Calculated properties

We ran PBE0@PBE on Mg4SSeTe2 [Pmm2] and found that its computed bandgap energy is 3.29 eV. We ran r2SCAN+SOC on InAlNSb [P3m1] (+2% axial strain in the [0001] direction) and found that its computed bandgap energy is 0.00 eV. We ran r2SCAN+rVV10 on VReS4 [P-6m2] (same cell size and shape as MoReS4) and found that its computed bandgap energy is 0.00 eV. We ran PBE0@PBE on a nanosheet of thallium iodide (+4.5% in-plane biaxial strain) and found that its computed bandgap energy is 4.41 eV. We ran PBEsol on zeta′-Ag2Ga ((0001) biaxial strain, ε = +0.5%) and found that its computed bandgap energy is 0.00 eV. When TiVSi4 [Amm2] ((010) in-plane biaxial strain of +2.4%, no out-of-plane cell relaxation) is calculated with vdW-DF-cx, the computed bandgap energy is 0.00 eV. When Ga6PAs2Sb3 [P3m1] is calculated with HSE03 (remark: doubtful: the step to a band edge, which was taken from another method's bands, may not hold here), the computed bandgap energy is 0.00 eV. When MgCdSn2O6 [R3] ((0001) in-plane biaxial strain of +3%, no out-of-plane cell relaxation) is calculated with HSE06@PBE, the computed bandgap energy is 2.66 eV. When In2GaAlP4 [R3m] is calculated with GW (G₀W₀@PBE), the computed bandgap energy is 1.64 eV. In experiments on Al0.25Ga0.25In0.5P (alloy, F-43m), the band gap is 2.25 eV (disordered alloy, at direct-indirect crossover composition). We ran LDA on α-cristobalite silica [P4_12_12] and found that its computed bandgap energy is 5.51 eV. When SiO2 (phase not stated) is measured, the band gap is 9.0 eV (300 K). We ran PBE on InGaAl2N4 [P-42m] and found that its computed bandgap energy is 1.75 eV. We ran r2SCAN+rVV10 on Sn2GeSi [P-4m2] ((001) biaxial strain, ε = +1%) and found that its computed bandgap energy is 0.17 eV.